DFT results

* indium gallium aluminum nitride In₄GaAlN₆ (space group Cm), -3.6% strain along the [100] axis, no transverse cell relaxation: DFT-PBEsol me* 0.09 m₀
* indium gallium aluminum phosphide InGa₂Al₃P₆ (space group Pm), under biaxial strain of +1.5% in the (010) plane, other dimensions fixed: GLLB-SC (remark: doubtful) me* 0.41 m₀
* Rb2SBr3I3 (space group R3m), +3% shear strain between [0001] and [1-100]: GLLB-SC (remark: doubtful) me* 0.29 m₀
* indium scandium selenide InScSe₃ (space group R3̄c): DFT-PBE me* 0.45 m₀
* lanthanum yttrium scandium oxide La₂YScO₆ (space group Amm2), at 15 GPa: DFT-r2SCAN (remark: doubtful) me* 2.37 m₀
* Ba2AlTaO6 (space group P4/mmm): DFT-PBE (remark: doubtful) me* 0.43 m₀
* GaBP₂ (space group P3m1): LDA (VWN) me* 0.32 m₀
* Sc2InAlN4 (space group P3m1): WC me* 0.25 m₀
* In₂SeS, isolated sheet: DFT-r2SCAN me* 0.23 m₀
* magnesium gallium aluminum oxide Mg₃GaAlO₆ (space group R3m), uniaxial strain ∥ [0001]: +0.5%: r²SCAN+rVV10 me* 0.36 m₀
* thallium niobium carbide TlNbC₂ (space group P6₃mc): WC (remark: doubtful: the gap is so narrow that the bands may be inverted) me* 0.14 m₀
* PbCl₂ (lead dichloride), isolated sheet: DFT-r2SCAN me* 0.44 m₀
* magnesium lanthanum oxide MgLa₂O₄ (space group I4/mmm), +2.4% strain along the [110] axis, no transverse cell relaxation: DFT-PBE me* 0.58 m₀
* 4H-germanium carbide (space group P6₃mc), +1% biaxial strain parallel to (0001): GFN1-xTB (tight binding) me* 0.34 m₀
* ScAlO3 (space group R3), R3 order with 62% unlike pairs: LAK me* 3.55 m₀
* Zr₃Ge₃N₈ (space group Imm2), +2% strain along the [001] axis, no transverse cell relaxation: DFT-PBEsol me* 0.26 m₀
* barium aluminum zirconium oxide BaAl₂ZrO₆ (space group I4̄2m): DFT-r2SCAN me* 1.84 m₀
* AlBN2 (space group R3m), +1% uniaxial strain along [0001]: DFT-PBEsol me* 0.42 m₀
* calcium magnesium antimonide CaMg₂Sb₂ (space group P3̄m1), uniaxial strain ∥ [11̄00]: +1.2%: DFT-PBE me* 0.30 m₀
* Ba2ZrTiO6 (space group Amm2), +1.5% biaxial strain in the (001) plane: DFT-PBEsol me* 0.72 m₀
* copper tin molybdenum sulfide Cu₆SnMoS₈ (space group Pm): PBE+U (remark: doubtful: the gap is so narrow that the bands may be inverted) me* 1.28 m₀
* Al₈As₇Sb (space group Pm), uniaxial strain ∥ [010]: +1.2%: TPSS me* 0.30 m₀
* PdTe₂ (palladium ditelluride), isolated sheet, both in-plane lattice constants changed by +2%: DFT-r2SCAN me* 0.53 m₀
* wurtzite magnesium telluride, -1.5% biaxial strain parallel to (0001): rSCAN me* 0.19 m₀
* monoclinic caustic soda (space group P2₁/m), +1% biaxial strain parallel to (001): DFT-r2SCAN me* 0.51 m₀
* Li₃YBr₆ (lithium yttrium bromide) (space group Fm3̄m): DFT-PBEsol me* 0.43 m₀
* AlGaAsSb (space group R3m): DFT-PBEsol me* 0.08 m₀
* lanthanum yttrium aluminum oxide LaYAl₂O₆ (space group Fm3̄m): DFT-PBEsol me* 0.48 m₀
* hafnium zirconium oxide HfZr₃O₈ (space group Amm2), +1.8% shear, axes [001] and [010]: DFT-PBEsol me* 0.79 m₀
* WSSe, isolated sheet, both in-plane lattice constants changed by +0.8%: GFN1-xTB (tight binding) me* 0.41 m₀
* magnesium cadmium zinc sulfide MgCd₃Zn₂S₆ (space group P3m1): DFT-PBE me* 0.16 m₀
* AlB₃N₄ (space group Imm2), at 6 GPa: DFT (LDA) me* 1.60 m₀